Computed values

[AMSET without the carriers' screening of phonons (r²SCAN's bands fitted to HSE06's, with spin-orbit coupling)] 3R-molybdenum ditelluride [R3m, No. 160], temperature: 900, bands: hse06, carriers: holes, doping: 19: p-type carrier mobility at 900 K computed with AMSET = 32 cm²/(V s), AMSET hole mobility along the second-best axis at 900 K = 46 cm²/(V s), polar optical phonon (POP) fraction of intrinsic hole scattering at 900 K = 65 %, 1/τ_POP (holes, pure crystal, 900 K) = 28.0 per ps, μh (p = 10¹⁹ cm⁻³, 900 K, AMSET) = 25 cm²/(V s), AMSET-predicted p-type electrical conductivity at a carrier density of 10¹⁹ cm⁻³ and T = 900 K = 40 S/cm
[AMSET without the carriers' screening of phonons (r²SCAN's bands fitted to HSE06's, with spin-orbit coupling)] HgIn4P4S [I-4, No. 82], temperature: 900, bands: hse06, carriers: holes, doping: 19: p-type carrier mobility at 900 K computed with AMSET = 15 cm²/(V s), AMSET hole mobility along the second-best axis at 900 K = 14 cm²/(V s), polar optical phonon (POP) fraction of intrinsic hole scattering at 900 K = 91 %, 1/τ_POP (holes, pure crystal, 900 K) = 144.5 per ps, μh (p = 10¹⁹ cm⁻³, 900 K, AMSET) = 13 cm²/(V s), AMSET-predicted p-type electrical conductivity at a carrier density of 10¹⁹ cm⁻³ and T = 900 K = 21 S/cm
[AMSET without the carriers' screening of phonons (r²SCAN's bands fitted to HSE06's, with spin-orbit coupling)] Ca2AsBr [R-3m, No. 166]: p-type carrier mobility at 900 K computed with AMSET = 1 cm²/(V s), peak thermoelectric power factor (PF) for holes calculated with AMSET at 900 K = 4.9 μW/(cm K²), thermoelectric power from AMSET for 10¹⁹ holes/cm³ at 900 K = 539 uV/K, p-type zT_max at 900 K for an assumed κ_lat = 0.35, AMSET hole mobility along the second-best axis at 900 K = 1 cm²/(V s), 1/τ_POP (holes, pure crystal, 900 K) = 807.3 per ps
[AMSET without the carriers' screening of phonons (r²SCAN's bands fitted to HSE06's, with spin-orbit coupling)] sodium dihydrogen phosphide (NaPH2) [C2/c, No. 15]: p-type carrier mobility at 900 K computed with AMSET = 2 cm²/(V s), peak thermoelectric power factor (PF) for holes calculated with AMSET at 900 K = 5.1 μW/(cm K²), thermoelectric power from AMSET for 10¹⁹ holes/cm³ at 900 K = 532 uV/K, p-type zT_max at 900 K for an assumed κ_lat = 0.36, AMSET hole mobility along the second-best axis at 900 K = 1 cm²/(V s), 1/τ_POP (holes, pure crystal, 900 K) = 1042.2 per ps